r²SCAN predicts that La2AgZn3Ga4 (space group P-4m2) has a width of the hyperbolic frequency range of 0.00 eV and an avg. Im ε_inter for λ from 800 to 2500 nm of 31.
r²SCAN gives AgZrB (space group P-3m1, no. 164) a width of the hyperbolic frequency range of 0.00 eV and an avg. Im ε_inter for λ from 800 to 2500 nm of 50.
r²SCAN predicts that SrPdCu (space group Imma) has a width of the hyperbolic frequency range of 0.00 eV and an avg. Im ε_inter for λ from 800 to 2500 nm of 37.
r²SCAN predicts that Pd2Lu7Te2 (space group Imm2, no. 44) has a width of the hyperbolic frequency range of 0.00 eV and an avg. Im ε_inter for λ from 800 to 2500 nm of 27.
r²SCAN predicts that Sn2Pt4LaCa (space group P-6m2, no. 187) has a width of the hyperbolic frequency range of 0.00 eV and an avg. Im ε_inter for λ from 800 to 2500 nm of 28.
r²SCAN gives In5Rh2Y (space group Immm, no. 71) a width of the hyperbolic frequency range of 0.00 eV and an avg. Im ε_inter for λ from 800 to 2500 nm of 38.
r²SCAN gives LaBa5O6 (space group C2/m, no. 12) a width of the hyperbolic frequency range of 0.00 eV and an avg. Im ε_inter for λ from 800 to 2500 nm of 1.0.
r²SCAN predicts that Al7Ag4 (space group C2/m, no. 12) has a width of the hyperbolic frequency range of 0.00 eV and an avg. Im ε_inter for λ from 800 to 2500 nm of 78.